First-principles data

PET-OMAD-S (machine-learned potential) gives NbC2 (niobium dicarbide) (space group P6_3/mmc, #194) (remark: doubtful: it relaxed to a cell whose proportions differ from the given one's by over 8%) a volume of 8.8 Å³/atom.